DFT results

Compound; Space group; Case; Theory; Remark; Vacuum work function [eV]
Ag2InMg8(010) slab; Imm2; 21.3-Å-thick slab; v2-sregTM; -; 3.8
PtSSe; -; I_Se defect (site 3 of 4) in a sheet, substituted fraction x = 1/12; TASK; doubtful; 4.5
Co3Ga2Mn(010) slab; Cmmm; 11.9-Å-thick slab; r2SCAN; doubtful; 4.7
FePTe(001) slab; P21/c; 5.5-Å-thick slab; LDA; -; 4.7
SnTi2Zn(100) slab; I4/mmm; 4.0-Å-thick slab; PBEsol; -; 4.1
Y2ScZn; P4mm; (110) surface, 7.3 Å film; HISS; -; 3.0
TiMoSi; Pnma; (001) surface, 4.0 Å film; HISS; -; 4.6
InScZr; -; (100)-oriented film, roughly 8 Å in thickness, outermost In sites occupied by Ga; HSE06; -; 3.2
BiF6Fr2; -; (10-11)-oriented film, thickness t ≈ 8 Å (ordered-cell indices), Cl substitution at the outermost F sites; HSE06; doubtful; 6.7
Al2HfSc4(0001) slab; R-3m; 7.3-Å-thick slab; r2SCAN; -; 2.8
AsScSr(100) slab; P4/nmm; 19.1-Å-thick slab; r²SCAN+D3(BJ)-ATM; -; 3.2
La2Ni2GeSi; P-6m2; (11-20) surface, 8.1 Å film; r2SCAN; -; 3.6